{"compound": "BAlAsSb", "space_group": "Pmm2, orthorhombic", "method": "PBE+D3(BJ)", "total DOS at the Fermi energy [states/eV per atom]": 0.040}